* single Ru adatom on Ta(110) with Ni in a quarter of its top layer: DFT-PBEsol (remark: the added element's arrangement is assumed) distance to the nearest Ta atom (at the easiest hop's saddle) 2.33 Å, height above the clean surface's outermost atom (at the easiest hop's saddle) 1.78 Å, Bader charge (at the easiest hop's saddle) -0.70 e, magnitude of its Hirshfeld spin moment (at the easiest hop's saddle) 0.00 μB